Simulation summary

Crystal; Symmetry; Method; Remark; Calculated band-gap energy [eV]; lab value
HfAg₂Te₃; C2/m; r2SCAN+rVV10; -; 0.72; -
Y₃Si₆N₁₁; P4bm; hybrid DFT (HSE06); -; 4.31; -
Sn₇TiO₁₆; Immm; DD-r2SCANH with spin-orbit coupling; -; 4.36; -
ScBiO₄; Cmmm; hybrid DFT (HSE06); -; 1.93; -
spinel Al₅LiO₈; -; hybrid DFT (HSE06); -; 7.45; -
PtMg₂; I4/mcm; DFT (r2SCAN); -; 0.00; -
Ga₇InGd₂₄O₄₈; Cm; DFT (r2SCAN); -; 3.87; -
yavapaiite-type BaMoP₂O₈; -; DFT (r2SCAN); -; 0.66; -
Sr2Zr7O16; R-3; DFT (r2SCAN); -; 4.58; -
Ga₆Sr₅O₁₄; P2₁/c; hybrid DFT (HSE06); -; 4.81; -
AgPr₂KS₄; Cmcm; hybrid DFT (HSE06); 4f levels left out; 2.08; -
InSbSe3; Cmc21; G0W0 with spin-orbit coupling; -; 1.36; InSbSe3 (α, orthorhombic): band gap = 1.1 eV
Ti₂ON₂; P1; DD-RSH-CAM; -; 2.24; -
ordered LaSe₁.₇₅S₀.₂₅; P1; optB88-vdW; -; 0.12; -
Ru₃Sc₃Pa; R3m; DFT (r2SCAN); -; 0.00; -
Sr₅Sb₂O₂; Ima2; hybrid DFT (HSE06); -; 1.98; -